DFT results

r²SCAN run on zinc blende GaAs, H(i)–As(Ga) pair, in the q = +1 charge state finished: As Bader charge (one atom, 0.8 Å from the defect center) = -0.24 e, As Bader charge (one atom, 2.3 Å from the defect center) = 0.09 e, mean Bader charge per atom for 3 Ga atoms lying 2.6 Å from the defect center = 0.66 e, mean Bader charge per atom for 3 As atoms lying 4.0 Å from the defect center = -0.48 e, mean Bader charge per atom for 3 As atoms lying 4.2 Å from the defect center = -0.64 e, mean Bader charge per atom for 5 Ga atoms lying 4.6 Å from the defect center = 0.66 e